First-principles data

With r2SCAN, we obtain for the (10-11) surface of Ta7Rh6 (R-3m) (4.4 Å film) an electronic DOS in a window of about ±0.2 eV centered on the Fermi energy of 1.123 states/eV per atom. With HSE06, we obtain for TiNiSi(10-10) surface (P-62m) (10.5 Å thick film) an electronic DOS in a window of about ±0.2 eV centered on the Fermi energy of 0.365 states/eV per atom. Calculations on Mg3ZrCu4(10-10) surface (R-3m) (3.8 Å thick film) with PBEsol yield an electronic DOS in a window of about ±0.2 eV centered on the Fermi energy of 0.698 states/eV per atom. Calculations on MnNi2Al3 (P4/mmm) with r2SCAN yield an electronic DOS in a window of about ±0.2 eV centered on the Fermi energy of 0.482 states/eV per atom, a spin polarization near the Fermi level of 4.48 % and a largest single-site spin moment (m_max) of 2.672 μB. With optB88-vdW, we obtain for Y2RhSn(0 1 0) surface (P2_1/m) (3.9 Å thick film) an electronic DOS in a window of about ±0.2 eV centered on the Fermi energy of 0.801 states/eV per atom. With PBEsol, we obtain for In6HgTe4(1 1 0) surface (P-1) (12.1 Å thick film) an electronic DOS in a window of about ±0.2 eV centered on the Fermi energy of 0.260 states/eV per atom. With HSE12s, we obtain for a thin (0001)-oriented layer of Ni2Sn3 (thickness ≈ 12 Å) (remark: doubtful) an electronic DOS in a window of about ±0.2 eV centered on the Fermi energy of 0.378 states/eV per atom. Calculations on HfIrCuAl(1 1 0) surface (F-43m) (11.0 Å thick film) with vdW-DF-cx yield an electronic DOS in a window of about ±0.2 eV centered on the Fermi energy of 0.515 states/eV per atom.